Relaxed structures from a DFT study of Ti on In's site at the P core of the 90° Shockley partial in InP (F-43m)

They can include metastable forms and reference structures, such as a clean host or a free molecule. Learned potentials proposed many of the starting structures, and made any amorphous part.

The defect in the dipole's cell (In287P288Ti, charge -1, net moment 2 μB), relaxed in r2SCAN:
576
Lattice="20.4103 -20.5032 0.021 22.9027 20.5032 -0.0398 0 0 16.707" pbc="T T T"
P 11.418 -10.664 0.018
P 21.139 -7.261 0.003
P 28.305 -7.263 0.004
In 8.95 -6.367 0.014
In 23.549 -6.396 0.003
In 30.704 -6.419 0.028
P 30.779 -3.859 0.02
P 37.683 -3.922 0.001
P 8.85 -3.812 0.014
P 23.696 -3.837 -0.001
In 3.961 -2.98 0.005
In 18.931 -2.984 -0.002
In 26.105 -2.956 -0.002
P 19.364 -0.45 -0.008
In 1.104 0.426 0.002
In 8.183 0.406 0.034
P 36.878 2.948 -0.006
P 22.077 2.99 -0.009
In 17.379 3.902 -0.004
In 24.498 3.862 -0.008
P 17.442 6.445 0.005
P 24.604 6.419 -0.006
P 31.889 6.354 0.031
In 19.834 7.283 -0.004
In 27.028 7.259 0.001
In 34.308 7.253 -0.009
P 12.647 9.792 -0.011
P 19.841 9.834 0.003
P 27.056 9.823 -0.007
In 15.04 10.632 0.032
In 22.237 10.694 -0.01
In 29.476 10.679 0.006
P 29.44 13.244 -0.017
P 22.181 13.252 -0.016
In 17.384 14.034 -0.003
In 24.586 14.104 -0.023
In 19.628 17.498 -0.032
P 3.53 -0.442 0.066
In 31.896 3.768 0.125
P 15 13.179 0.089
In 14.546 0.595 0.197
In 33.175 -3.041 0.293
P 33.86 -0.57 0.937
In 12.055 0.596 1.462
P 35.974 -0.612 1.738
P 12.752 -3.718 1.928
In 12.672 -6.297 2.029
P 30.182 -0.507 2.042
In 25.392 0.441 1.998
In 40.839 0.448 2.04
P 11.426 3.039 2.013
In 6.755 3.896 2.031
In 13.788 3.942 2.047
In 9.065 7.283 2.03
In 23.219 17.511 2.047
P 22.836 20.058 2.045
P 17.622 -17.505 2.086
In 20.031 -16.649 2.093
P 19.913 -14.094 2.092
P 27.083 -14.06 2.066
In 15.036 -13.257 2.096
In 22.319 -13.241 2.091
P 15.041 -10.678 2.091
P 22.287 -10.684 2.088
P 29.448 -10.679 2.078
In 31.857 -9.893 2.09
In 10.216 -9.765 2.113
In 17.466 -9.819 2.094
In 24.686 -9.819 2.089
P 31.841 -7.357 2.098
P 17.519 -7.253 2.099
P 24.723 -7.266 2.088
P 10.231 -7.176 2.101
In 19.945 -6.401 2.093
In 27.123 -6.417 2.088
P 27.229 -3.864 2.08
P 5.22 -3.818 2.105
P 20.099 -3.842 2.098
In 36.492 -3.119 2.098
In 22.525 -2.966 2.082
In 29.617 -3.002 2.101
In 7.644 -2.915 2.14
In 15.28 -2.927 2.059
P 15.907 -0.44 2.118
P 22.945 -0.426 2.061
In 4.78 0.43 2.13
In 18.281 0.426 2.109
P 4.391 2.977 2.07
P 18.51 2.984 2.084
P 25.72 2.99 2.064
In 35.52 3.741 2.073
In 28.186 3.809 2.072
In 20.904 3.853 2.085
P 35.521 6.337 2.063
P 21.008 6.411 2.086
P 28.251 6.383 2.081
P 13.841 6.476 2.082
In 30.687 7.226 2.127
In 16.246 7.266 2.094
In 23.41 7.278 2.085
P 16.243 9.811 2.116
P 23.438 9.839 2.082
P 30.709 9.813 2.093
In 18.634 10.665 2.093
In 25.85 10.695 2.08
P 18.581 13.217 2.093
P 25.811 13.257 2.07
In 20.966 14.089 2.075
In 28.228 14.125 2.075
P 20.832 16.644 2.056
In 34.218 -6.521 2.22
P 33.085 2.812 2.202
P 7.235 -0.376 2.252
P 34.15 -3.989 2.408
Ti 32.428 0.403 2.701
P 12.319 -0.418 3.854
In 28.864 0.398 4.014
In 37.062 0.428 3.969
In 11.644 -2.883 4.088
P 26.454 -0.441 4.13
P 39.556 -0.432 4.058
P 14.925 2.973 4.12
P 36.845 2.977 4.135
P 7.875 3.105 4.141
In 39.28 3.836 4.127
In 10.266 3.939 4.112
P 10.257 6.481 4.12
P 24.434 16.648 4.14
In 19.628 17.533 4.13
P 21.227 -17.519 4.179
In 23.627 -16.661 4.183
P 16.278 -14.104 4.178
P 23.507 -14.106 4.179
In 25.902 -13.25 4.173
In 18.696 -13.247 4.178
P 11.421 -10.681 4.193
P 18.678 -10.686 4.177
P 25.855 -10.699 4.175
In 28.252 -9.867 4.171
In 13.833 -9.768 4.171
In 21.091 -9.831 4.177
P 21.14 -7.272 4.176
P 28.251 -7.328 4.177
P 13.86 -7.182 4.151
In 30.661 -6.572 4.191
In 16.311 -6.364 4.183
In 23.546 -6.402 4.173
In 9.03 -6.238 4.192
P 30.636 -4.056 4.17
P 37.694 -3.897 4.194
P 16.431 -3.8 4.191
P 23.686 -3.847 4.169
P 9.064 -3.631 4.198
In 3.935 -2.991 4.183
In 18.899 -2.964 4.18
In 26.092 -2.982 4.163
P 3.535 -0.448 4.174
P 19.362 -0.433 4.237
In 1.129 0.432 4.15
In 14.716 0.401 4.194
In 21.794 0.436 4.18
P 29.379 2.929 4.177
P 22.093 2.988 4.167
In 17.314 3.832 4.164
In 24.516 3.852 4.155
P 31.891 6.316 4.228
P 17.409 6.391 4.181
P 24.621 6.417 4.165
In 34.309 7.231 4.157
In 12.654 7.291 4.17
In 19.805 7.25 4.173
In 27.044 7.273 4.163
P 12.64 9.829 4.175
P 19.827 9.807 4.176
P 27.083 9.845 4.163
In 15.047 10.622 4.211
In 22.223 10.677 4.17
In 29.506 10.726 4.171
P 22.172 13.235 4.162
P 29.509 13.31 4.157
In 17.386 14.053 4.184
In 24.574 14.092 4.156
In 31.892 3.716 4.277
P 15.02 13.16 4.261
In 8.358 0.586 4.382
In 32.91 -3.05 4.469
P 32.201 -0.585 5.078
In 10.844 0.588 5.652
P 30.135 -0.628 5.984
P 36.122 -0.497 6.129
In 40.812 0.433 6.145
In 29.578 -3.118 6.246
In 25.368 0.455 6.244
P 11.432 3.037 6.176
In 28.152 3.839 6.235
In 13.822 3.858 6.223
P 13.835 6.414 6.239
P 35.556 6.397 6.249
In 9.067 7.278 6.221
In 25.847 10.679 6.25
P 25.802 13.24 6.242
In 20.967 14.096 6.246
In 28.217 14.102 6.238
P 20.828 16.654 6.222
In 23.216 17.523 6.225
P 22.846 20.073 6.194
P 17.599 -17.516 6.259
In 20.015 -16.662 6.265
P 19.902 -14.104 6.269
P 27.082 -14.066 6.275
In 22.311 -13.252 6.268
In 15.067 -13.226 6.265
P 15.052 -10.657 6.255
P 22.277 -10.693 6.268
P 29.45 -10.68 6.262
In 31.853 -9.872 6.289
In 10.217 -9.77 6.278
In 17.478 -9.815 6.263
In 24.676 -9.83 6.26
P 17.529 -7.255 6.257
P 24.705 -7.277 6.265
P 31.842 -7.335 6.3
P 10.23 -7.181 6.277
In 19.953 -6.403 6.262
In 27.108 -6.448 6.266
In 12.67 -6.3 6.263
P 27.184 -3.899 6.266
P 5.199 -3.847 6.261
P 20.105 -3.848 6.257
P 12.74 -3.715 6.269
In 22.529 -2.975 6.259
In 36.495 -3.042 6.267
In 7.61 -2.922 6.263
In 15.247 -2.911 6.301
P 6.989 -0.434 6.315
P 22.956 -0.438 6.264
In 4.62 0.423 6.297
In 18.121 0.432 6.31
P 4.381 2.982 6.257
P 18.487 2.978 6.257
P 25.702 3.001 6.253
In 20.895 3.84 6.25
In 35.632 3.83 6.27
In 6.755 3.887 6.257
P 21.002 6.401 6.259
P 28.24 6.405 6.259
In 16.23 7.248 6.27
In 30.676 7.244 6.289
In 23.408 7.265 6.251
P 16.239 9.797 6.296
P 23.434 9.826 6.255
P 30.705 9.825 6.263
In 18.632 10.652 6.264
P 18.588 13.203 6.262
In 34.229 -6.508 6.36
P 15.659 -0.375 6.418
P 33.222 2.919 6.418
P 34.173 -3.967 6.46
In 33.808 0.415 6.787
P 10.573 -0.436 8.029
In 29.117 0.419 8.193
In 37.349 0.403 8.164
In 25.894 -13.202 8.347
In 28.277 -9.818 8.347
P 13.893 -7.23 8.327
P 37.685 -3.927 8.345
P 16.484 -3.842 8.346
In 26.099 -2.96 8.346
In 11.268 -2.904 8.26
P 19.365 -0.451 8.347
P 39.74 -0.452 8.279
P 26.625 -0.433 8.274
In 21.771 0.441 8.331
P 36.878 2.937 8.342
P 7.933 2.981 8.323
P 22.078 2.99 8.343
P 29.393 2.966 8.315
P 15.004 3.107 8.336
In 10.293 3.894 8.275
In 17.38 3.902 8.35
In 24.5 3.861 8.338
In 39.288 3.851 8.322
P 10.255 6.441 8.302
P 24.604 6.418 8.346
In 12.656 7.25 8.326
In 34.307 7.245 8.34
In 19.834 7.283 8.349
In 27.028 7.259 8.349
P 12.647 9.791 8.34
P 27.056 9.822 8.345
In 22.237 10.693 8.343
P 29.44 13.241 8.335
P 22.18 13.251 8.336
In 17.385 14.03 8.347
In 24.585 14.103 8.33
P 24.451 16.66 8.313
In 19.63 17.495 8.318
P 21.217 -17.522 8.356
In 23.614 -16.659 8.361
P 16.279 -14.091 8.359
P 23.511 -14.099 8.357
In 18.699 -13.239 8.359
P 11.417 -10.671 8.373
P 18.674 -10.677 8.357
P 25.873 -10.653 8.351
In 13.841 -9.801 8.35
In 21.089 -9.823 8.356
P 21.136 -7.263 8.357
P 28.302 -7.265 8.356
In 8.95 -6.368 8.367
In 16.334 -6.395 8.35
In 23.546 -6.398 8.355
In 30.703 -6.429 8.379
P 30.78 -3.868 8.367
P 8.849 -3.812 8.367
P 23.691 -3.839 8.353
In 3.96 -2.98 8.358
In 18.93 -2.985 8.352
P 3.53 -0.442 8.419
In 1.104 0.426 8.355
In 8.183 0.405 8.388
In 31.872 3.765 8.447
P 31.886 6.35 8.385
P 17.442 6.446 8.358
P 19.84 9.835 8.356
In 15.039 10.634 8.382
In 29.477 10.676 8.353
P 14.999 13.181 8.433
In 33.184 -3.085 8.631
In 14.546 0.595 8.55
P 33.929 -0.618 9.248
In 12.056 0.596 9.815
P 36 -0.629 10.095
P 12.752 -3.718 10.281
P 17.624 -17.506 10.44
In 20.033 -16.649 10.446
P 19.912 -14.094 10.445
P 27.082 -14.061 10.42
In 15.027 -13.269 10.449
In 22.319 -13.241 10.444
P 15.035 -10.687 10.445
P 22.286 -10.684 10.442
P 29.448 -10.681 10.432
In 31.858 -9.899 10.443
In 17.462 -9.825 10.448
In 24.685 -9.82 10.443
P 31.843 -7.363 10.449
P 24.721 -7.265 10.441
In 19.943 -6.404 10.447
In 27.122 -6.419 10.441
In 12.672 -6.297 10.382
P 27.227 -3.862 10.433
In 22.523 -2.967 10.438
In 15.28 -2.927 10.412
P 30.042 -0.497 10.369
P 22.942 -0.427 10.419
In 25.384 0.445 10.355
In 40.842 0.447 10.391
P 4.391 2.976 10.423
P 11.426 3.039 10.366
P 18.511 2.984 10.437
P 25.712 2.992 10.419
In 35.539 3.714 10.428
In 28.172 3.818 10.426
In 6.755 3.895 10.384
In 13.788 3.943 10.401
In 20.905 3.853 10.438
P 35.507 6.316 10.419
P 21.008 6.412 10.439
P 28.246 6.388 10.435
P 13.841 6.476 10.436
In 9.065 7.281 10.383
In 16.245 7.267 10.447
In 23.411 7.278 10.437
P 23.438 9.838 10.435
P 30.707 9.817 10.445
In 18.633 10.665 10.446
In 25.85 10.693 10.433
P 18.58 13.216 10.446
P 25.811 13.256 10.423
In 20.966 14.087 10.428
In 28.228 14.123 10.426
P 20.832 16.642 10.409
In 23.219 17.51 10.401
P 22.837 20.057 10.399
In 10.215 -9.765 10.466
P 17.516 -7.257 10.453
P 10.231 -7.177 10.454
P 5.22 -3.819 10.457
P 20.097 -3.844 10.453
In 36.509 -3.141 10.453
In 29.626 -3.037 10.452
In 7.643 -2.915 10.493
P 15.908 -0.44 10.471
In 4.78 0.429 10.484
In 18.282 0.426 10.463
In 30.681 7.232 10.477
P 16.242 9.813 10.467
In 34.224 -6.538 10.574
P 7.235 -0.377 10.606
P 33.032 2.879 10.595
P 34.162 -4.004 10.756
In 32.353 0.406 11
P 12.319 -0.418 12.207
In 37.076 0.424 12.346
In 11.643 -2.883 12.441
P 39.561 -0.437 12.41
In 28.838 0.421 12.412
P 21.228 -17.519 12.533
In 23.627 -16.661 12.536
P 16.276 -14.105 12.531
P 23.507 -14.107 12.532
In 25.902 -13.251 12.526
In 18.696 -13.248 12.531
P 11.421 -10.68 12.546
P 18.677 -10.687 12.53
P 25.854 -10.699 12.529
In 28.251 -9.87 12.525
In 13.833 -9.768 12.524
In 21.091 -9.83 12.53
P 21.141 -7.272 12.529
P 28.248 -7.329 12.531
P 13.86 -7.182 12.504
In 30.661 -6.59 12.544
In 16.311 -6.364 12.537
In 23.546 -6.401 12.528
In 9.029 -6.237 12.545
P 30.64 -4.069 12.525
P 16.431 -3.801 12.544
P 23.688 -3.845 12.523
In 3.935 -2.992 12.536
In 18.899 -2.964 12.534
In 26.096 -2.984 12.521
P 3.535 -0.449 12.527
P 26.447 -0.438 12.492
In 1.129 0.432 12.504
In 14.716 0.401 12.547
In 21.794 0.437 12.538
P 29.361 2.945 12.54
P 14.925 2.974 12.474
P 22.092 2.989 12.522
P 36.849 2.97 12.497
P 7.875 3.104 12.495
In 17.314 3.833 12.517
In 39.285 3.837 12.481
In 10.266 3.938 12.465
In 24.513 3.854 12.513
P 17.409 6.392 12.533
P 24.62 6.419 12.519
P 10.257 6.48 12.474
In 34.31 7.233 12.515
In 12.654 7.289 12.524
In 19.805 7.251 12.526
In 27.042 7.273 12.522
P 12.64 9.828 12.53
P 19.827 9.807 12.53
P 27.082 9.845 12.517
In 22.223 10.677 12.523
In 29.504 10.729 12.525
P 22.171 13.235 12.516
P 29.509 13.312 12.509
In 17.389 14.047 12.542
In 24.574 14.091 12.509
P 24.434 16.647 12.494
In 19.631 17.527 12.486
P 37.697 -3.902 12.558
P 9.064 -3.63 12.551
P 19.362 -0.432 12.592
P 31.881 6.348 12.59
In 15.048 10.619 12.566
P 15.021 13.157 12.621
In 8.358 0.586 12.735
In 31.857 3.764 12.685
In 32.929 -3.122 12.837
P 32.259 -0.637 13.474
In 10.844 0.588 14.005
P 30.189 -0.627 14.321
P 36.116 -0.496 14.491
In 40.811 0.433 14.502
P 11.432 3.037 14.529
P 22.845 20.073 14.547
P 17.6 -17.516 14.613
In 20.017 -16.662 14.619
P 19.903 -14.103 14.622
P 27.082 -14.066 14.628
In 22.312 -13.25 14.621
In 15.069 -13.224 14.62
P 15.053 -10.655 14.608
P 22.278 -10.691 14.621
P 29.45 -10.68 14.616
In 31.854 -9.873 14.644
In 10.217 -9.767 14.632
In 17.479 -9.814 14.617
In 24.677 -9.827 14.614
P 17.53 -7.254 14.61
P 24.709 -7.274 14.619
P 10.23 -7.179 14.63
In 19.955 -6.402 14.616
In 27.112 -6.444 14.622
In 12.67 -6.298 14.616
P 27.194 -3.892 14.621
P 5.199 -3.847 14.615
P 20.107 -3.847 14.61
P 12.74 -3.714 14.622
In 29.591 -3.119 14.602
In 22.531 -2.974 14.615
In 36.497 -3.04 14.63
In 7.611 -2.922 14.617
P 22.96 -0.437 14.621
In 25.373 0.457 14.616
P 4.381 2.982 14.611
P 18.486 2.979 14.61
P 25.698 3.003 14.612
In 20.894 3.841 14.605
In 28.147 3.839 14.615
In 35.633 3.835 14.629
In 6.755 3.887 14.611
In 13.822 3.858 14.577
P 13.835 6.414 14.594
P 21.002 6.402 14.613
P 28.239 6.405 14.618
P 35.557 6.401 14.604
In 16.23 7.247 14.624
In 9.067 7.277 14.575
In 23.407 7.265 14.606
P 23.434 9.827 14.609
P 30.702 9.837 14.62
In 18.632 10.651 14.62
In 25.847 10.679 14.605
P 18.588 13.202 14.621
P 25.802 13.24 14.595
In 20.967 14.095 14.601
In 28.217 14.102 14.592
P 20.828 16.654 14.579
In 23.217 17.522 14.58
P 31.842 -7.335 14.658
In 34.231 -6.516 14.724
In 15.247 -2.911 14.655
P 6.989 -0.434 14.669
In 4.62 0.423 14.65
In 18.12 0.433 14.664
In 30.669 7.26 14.658
P 16.24 9.796 14.652
P 34.181 -3.975 14.846
P 15.658 -0.374 14.771
P 33.221 2.929 14.774
In 33.825 0.443 15.203
P 10.573 -0.435 16.382
In 37.343 0.41 16.531
In 11.268 -2.903 16.613
P 39.736 -0.45 16.634
P 26.654 -0.433 16.629
In 29.17 0.397 16.62
In 10.293 3.894 16.629
P 21.217 -17.521 16.71
In 23.613 -16.658 16.714
P 16.283 -14.087 16.712
P 23.511 -14.099 16.71
In 18.702 -13.236 16.713
In 25.895 -13.201 16.701
P 18.677 -10.674 16.711
P 25.874 -10.652 16.704
In 13.843 -9.798 16.704
In 21.091 -9.821 16.71
In 28.278 -9.816 16.701
P 13.894 -7.227 16.68
In 16.335 -6.393 16.703
P 16.485 -3.84 16.699
In 21.77 0.441 16.686
P 7.933 2.981 16.676
P 29.413 2.956 16.672
P 15.003 3.107 16.69
In 39.287 3.855 16.675
P 10.255 6.441 16.656
In 12.656 7.251 16.681
P 24.452 16.66 16.667
